Formula & Symmetry & System & Method & Remark & Electron affinity (EA) [eV] & experiment \\
\hline
Ba2CaWO6 & C2/m & (010) surface, 8.8 Å film & DFT (r2SCAN) & - & 2.67 & - \\
CsCNSe (010) & Pnma & 6.3 Å thick film & HSE12 & - & 1.11 & - \\
HfSnPtSe6 & - & neutral Hf-on-Sn antisite in a sheet, 36-atom cell & mTASK & - & 4.32 & - \\
CdBiS2Cl & C2/m & (110) surface, 11.3 Å film & DFT (LDA) & - & 4.28 & - \\
HfO2 & Pca21 & (110) surface, 7.2 Å film & HLE16 & - & 3.20 & HfO2 (phase not stated): electron affinity = 2.5 eV \\
InScSr (100) & P4/nmm & 4.9 Å thick film & DFT (LDA) & - & 1.66 & - \\
TlHBr2 & - & (100) film, about 7 Å thick, orientation given in the ordered crystal's axes, with chlorine in place of the outermost bromine & DFT (LDA) & - & 3.69 & - \\
HgCd2S3 (11-20) & P3m1 & 6.2 Å thick film & DFT (r2SCAN) & - & 4.22 & - \\
AgCd2AlO4 & I-42m & (100) surface, 12.6 Å film & r²SCAN+rVV10 & - & 6.22 & - \\
Cs2TiF4Cl2 & C2/m & (010) surface, 6.9 Å film & hybrid DFT (HSE06) & - & 2.98 & - \\
SrSbO2Cl & P21/m & (010) surface, 12.5 Å film & HISS & - & 1.55 & - \\
ordered Ge0.4Si0.6 (001) & C2/c & H-passivated thin film, t = 9.3 Å & hybrid DFT (HSE06) & - & 3.19 & - \\
Hg2CdS3 (100) & Cmc2_1 & 18.6 Å thick film & DFT (r2SCAN) & - & 4.29 & - \\
Ti2CaSrO6 (100) & I-42m & 8.1 Å thick film & LDA+U & - & 3.60 & - \\
Cs2In2As2S & - & (110) film, about 12 Å thick (on the ordered crystal's own axes) & SCAN+rVV10 & - & 2.21 & - \\
Ge (100) & P4_32_12 & H-passivated thin film, t = 11.9 Å & rMS-RPBEl & - & 3.68 & - \\
CdBaO2 (001) & Pnma & 11.9 Å thick film & DFT (PBEsol) & - & 3.94 & - \\
BiSb2GaTe6 & Cm & sheet, layer count 1 & BEEF-vdW & - & 4.55 & - \\
Ba3NF3 (010) & P2_1/m & 4.0 Å thick film & HISS & - & 0.96 & - \\
RbFr2Sb (0001) & P6_3/mmc & 6.0 Å thick film & DFT (r2SCAN) & - & 1.43 & - \\
AlBN2 (010) & Pc & 5.6 Å thick film & hybrid DFT (HSE06) & - & 1.89 & - \\
MnSnSe4 & P2/m & sheet, 1 layer & TASK & - & 5.58 & - \\
CdI2 & P-3m1 & sheet, layer count 1 & HISS+SOC & - & 3.50 & - \\
BiAsS3 & Pnma & (001) surface, 19.5 Å film & SCAN+rVV10 & - & 4.69 & - \\
Al6P5Sb & C2 & (100) surface, 5.9 Å film & DFT (r2SCAN) & - & 5.01 & - \\
SrSbS2I & P21/m & (010) surface, 10.5 Å film & DFT (PBEsol) & - & 3.51 & - \\
Be2SrP2 (100) & I4/mmm & 9.1 Å thick film & DFT (PBEsol) & - & 3.97 & - \\
BaLaNO & Pca21 & (100) surface, 11.1 Å film & r²SCAN+D3(BJ) & - & 1.00 & - \\
CdSiP2 (110) & I-42d & 18.0 Å thick film & DFT (r2SCAN) & - & 4.34 & - \\
sigma-Ni2P2O7 (010) & - & 14.7 Å thick film & HISS & not the ground state & 3.33 & - \\
CoFeTi2Sb2 (11-20) & R3m & 8.2 Å thick film & DFT (r2SCAN) & doubtful & 4.19 & - \\
ordered PtS0.5Se1.5 & Cm & sheet, layer count 1 & HSE06+D3(BJ) & doubtful: this k-mesh is coarse for a metal & 4.39 & - \\